First-principles data

r²SCAN gives Cu2SiSe3 (Cc) (+1.5% biaxial strain in the (100) plane) an onset energy of strong light absorption (abs. coeff. 10/μm) of 1.369 eV, a reflectance R at λ = 589 nm of 31.31 %, a RI at 589 nm of 3.280, a k at 589 nm of 0.885, a RI at 193 nm of 2.439 and a k at 193 nm of 1.866. HSE gives lutetium copper oxide (LuCuO3) (Pbcm) (+2.25% shear strain between [010] and [001]) an onset energy of strong light absorption (abs. coeff. 10/μm) of 2.855 eV, a reflectance R at λ = 589 nm of 22.23 %, a RI at 589 nm of 2.784, a k at 589 nm of 0.000, a RI at 193 nm of 1.549 and a k at 193 nm of 0.529. GW (G0W0@PBEsol) gives Ag6Si2O7 (P2/c) (-1.5% uniaxial strain along [010]) an onset energy of strong light absorption (abs. coeff. 10/μm) of 2.590 eV, a reflectance R at λ = 589 nm of 17.86 %, a RI at 589 nm of 2.453, a k at 589 nm of 0.147, a RI at 193 nm of 2.009 and a k at 193 nm of 0.841. TASK gives CsTaSb2O8 (C2/m) (on the lattice of CsTaAs2O8) an onset energy of strong light absorption (abs. coeff. 10/μm) of 4.447 eV, a reflectance R at λ = 589 nm of 8.137 %, a RI at 589 nm of 1.798, a k at 589 nm of 0.000, a RI at 193 nm of 1.915 and a k at 193 nm of 0.751. GGA-PBEsol predicts that In4Al2P3As3 (P3m1) has an onset energy of strong light absorption (abs. coeff. 10/μm) of 2.193 eV, a reflectance R at λ = 589 nm of 36.22 %, a RI at 589 nm of 3.982, a k at 589 nm of 0.391, a RI at 193 nm of 1.098 and a k at 193 nm of 2.446. HSE gives lead magnesium tungsten oxide (Pb2MgWO6) (P2_1/c) an onset energy of strong light absorption (abs. coeff. 10/μm) of 4.032 eV, a reflectance R at λ = 589 nm of 18.98 %, a RI at 589 nm of 2.544, a k at 589 nm of 0.000, a RI at 193 nm of 2.221 and a k at 193 nm of 1.406. HSE predicts that magnesium silver fluoride (MgAg2F8) (I422) has an onset energy of strong light absorption (abs. coeff. 10/μm) of 3.774 eV, a RI at 589 nm of 1.757, a RI at 193 nm of 1.131 and a k at 193 nm of 1.302. HSE predicts that Na2LiCu3C6 (R32) (on the lattice of Na2LiAu3C6) has an onset energy of strong light absorption (abs. coeff. 10/μm) of 3.619 eV, a reflectance R at λ = 589 nm of 8.603 %, a RI at 589 nm of 1.830, a k at 589 nm of 0.000, a RI at 193 nm of 1.534 and a k at 193 nm of 0.796. GW (G0W0@HSE06) predicts that calcium magnesium lithium phosphide (Ca3Mg2Li2P4) (P-3m1) has an onset energy of strong light absorption (abs. coeff. 10/μm) of 3.600 eV, a reflectance R at λ = 589 nm of 21.39 %, a RI at 589 nm of 2.721, a k at 589 nm of 0.000, a RI at 193 nm of 2.366 and a k at 193 nm of 1.991. GW (G0W0@r2SCAN) gives α-SeO2 (-3.6% uniaxial strain along [100], other dimensions held) an onset energy of strong light absorption (abs. coeff. 10/μm) of 5.693 eV, a reflectance R at λ = 589 nm of 11.34 %, a RI at 589 nm of 2.015, a k at 589 nm of 0.000, a RI at 193 nm of 2.909 and a k at 193 nm of 0.823. Experimentally, unstrained SeO2 (P42/mbc) has a refractive index of 1.76 (at 589 nm). r²SCAN predicts that calcium zirconium niobium oxide (CaZrNb2O8) (I-4m2) has an onset energy of strong light absorption (abs. coeff. 10/μm) of 4.715 eV, a reflectance R at λ = 589 nm of 13.55 %, a RI at 589 nm of 2.165, a k at 589 nm of 0.000, a RI at 193 nm of 2.540 and a k at 193 nm of 1.049. DD-PBE0 gives KLa2NbO6 (R3) an onset energy of strong light absorption (abs. coeff. 10/μm) of 6.111 eV, a reflectance R at λ = 589 nm of 10.35 %, a RI at 589 nm of 1.948, a k at 589 nm of 0.000, a RI at 193 nm of 2.714 and a k at 193 nm of 0.449. PBE0 predicts that Cs3H2F (I4/mmm) has an onset energy of strong light absorption (abs. coeff. 10/μm) of 4.544 eV, a reflectance R at λ = 589 nm of 5.720 %, a RI at 589 nm of 1.629, a k at 589 nm of 0.000, a RI at 193 nm of 1.743 and a k at 193 nm of 0.263. HSE gives Ta2AlLuN4O2 (Fmm2) an onset energy of strong light absorption (abs. coeff. 10/μm) of 2.539 eV, a reflectance R at λ = 589 nm of 26.70 %, a RI at 589 nm of 3.121, a k at 589 nm of 0.218, a RI at 193 nm of 2.268 and a k at 193 nm of 1.796. r²SCAN predicts that YMoN3 (Ama2) has an onset energy of strong light absorption (abs. coeff. 10/μm) of 2.240 eV, a RI at 589 nm of 3.455, a RI at 193 nm of 2.071 and a k at 193 nm of 1.591. DD-RSH-CAM gives Y6WO12 (R-3) (at 4 GPa) an onset energy of strong light absorption (abs. coeff. 10/μm) of 6.004 eV, a reflectance R at λ = 589 nm of 10.56 %, a RI at 589 nm of 1.963, a k at 589 nm of 0.000, a RI at 193 nm of 2.633 and a k at 193 nm of 0.695. mBJ predicts that InB3N2P2 (Pmm2) (+3% biaxial strain in the (010) plane, other dimensions held) has an onset energy of strong light absorption (abs. coeff. 10/μm) of 1.256 eV, a reflectance R at λ = 589 nm of 31.61 %, a RI at 589 nm of 2.949, a k at 589 nm of 1.286, a RI at 193 nm of 1.999 and a k at 193 nm of 0.782. r²SCAN predicts that O3-ScNaO2 (R-3m) (+6.75% shear strain between [0001] and [1-100]) has an onset energy of strong light absorption (abs. coeff. 10/μm) of 5.252 eV, a reflectance R at λ = 589 nm of 10.44 %, a RI at 589 nm of 1.955, a k at 589 nm of 0.000, a RI at 193 nm of 2.083 and a k at 193 nm of 0.618. r²SCAN predicts that ordered Si1.5Ge0.5C3 (Cm) has an onset energy of strong light absorption (abs. coeff. 10/μm) of 3.791 eV, a reflectance R at λ = 589 nm of 23.46 %, a RI at 589 nm of 2.878, a k at 589 nm of 0.025, a RI at 193 nm of 3.687 and a k at 193 nm of 1.588. GW (G0W0@PBEsol) gives HfO2 (Pa-3) (on the lattice of PtO2) an onset energy of strong light absorption (abs. coeff. 10/μm) of 6.920 eV, a reflectance R at λ = 589 nm of 12.82 %, a RI at 589 nm of 2.115, a k at 589 nm of 0.000, a RI at 193 nm of 2.689 and a k at 193 nm of 0.000. Measurements on unstrained HfO2 (phase not stated) find a refractive index of 2.122 (at 589 nm). GGA-PBEsol gives B8N2AsP3Sb2 (C2) an onset energy of strong light absorption (abs. coeff. 10/μm) of 2.607 eV, a reflectance R at λ = 589 nm of 35.27 %, a RI at 589 nm of 3.925, a k at 589 nm of 0.031, a RI at 193 nm of 2.405 and a k at 193 nm of 3.078. r²SCAN gives RbScGaF7 (Amm2) an onset energy of strong light absorption (abs. coeff. 10/μm) of 7.296 eV, a reflectance R at λ = 589 nm of 4.401 %, a RI at 589 nm of 1.531, a k at 589 nm of 0.000, a RI at 193 nm of 1.762 and a k at 193 nm of 0.047. B1WC gives ordered Cd0.75Zn0.25S (R-3m) (at 4 GPa) an onset energy of strong light absorption (abs. coeff. 10/μm) of 3.501 eV, a reflectance R at λ = 589 nm of 24.00 %, a RI at 589 nm of 2.921, a k at 589 nm of 0.007, a RI at 193 nm of 1.778 and a k at 193 nm of 2.307. TASK gives GaIn5As3Sb3 (Pmm2) an onset energy of strong light absorption (abs. coeff. 10/μm) of 1.888 eV, a reflectance R at λ = 589 nm of 34.22 %, a RI at 589 nm of 3.679, a RI at 193 nm of 1.372 and a k at 193 nm of 2.327.